Simulation summary

MACE-MPA-0 (machine-learned potential) gives neutral V_Ni (next to 4 Al and 8 Ni) in ZrNi6Al (space group P4/mmm) (32-atom supercell, elemental reference states) a formation enthalpy of 1.6 eV.
MACE-MPA-0 (machine-learned potential) predicts that P_Al in chalcopyrite CuAlS2 (1 out of 8) has a substitution energy of 3.9 eV.
r2SCAN+SOC predicts that neutral Vac_V (site 3 of 4) in ZrTa3V8 (space group P3m1) (supercell of 36 atoms) has an average DOS within approximately ±0.4 eV of the Fermi level of 1.105 states/eV per atom.
r2SCAN+rVV10 predicts that RuNi5 (space group Pmmn) has a computed band gap Eg of 0.0 eV.
MS-B86bl gives the (100) surface of SrAg3Ga (space group I4mm) (9.4 Å film) (remark: doubtful: it includes the strain energy of another functional's geometry) a γ_surf of 0.7 J/m2.
PBEsol predicts that Sr2Fe2OSe2F2 (space group I4/mmm) has a length of lattice vector a of 4.012 angstrom, a unit cell dimension c of 18.56 angstrom, a density of 5.545 g/cm3, a mean distance to the closest neighbouring atom of 2.353 angstrom and a minimum interatomic distance of 2.006 angstrom.
r2SCAN gives Zn substituting for Ti in B11 TiAu (space group P4/nmm) (1 in 16) a length of lattice vector a of 3.327 angstrom, a unit cell dimension c of 6.068 angstrom, an average bond length at the dopant site (14 nearest neighbors) of 2.976 angstrom and a relative variation of the volume per atom of -0.203 %.
HISS+SOC gives the alpha-Na2UO4 (100) surface (d_slab = 14.2 Å) a computed min. direct gap of 4.256 eV.
PBEsol predicts that a (001) film of SrMg6La5 (about 8 Å thick ({110} on the underlying cubic axes), with Lu for the outermost La) has a workfunction of 3.4 eV.
HSEsol gives YZnSn2 (space group P4/nmm) a computed band gap Eg of 0.0 eV.
PBEsol predicts that the In2Ga3As3Sb2 (010) surface (space group Cm) (d_slab = 4.2 Å) has an E_vac − E_CBM of 3.8 eV.
r2SCAN gives RuIr (space group I41/amd) a length of lattice vector a of 3.819 angstrom, a unit cell dimension c of 7.637 angstrom, a density of 17.49 g/cm3, a mean distance to the closest neighbouring atom of 2.700 angstrom and a minimum interatomic distance of 2.700 angstrom.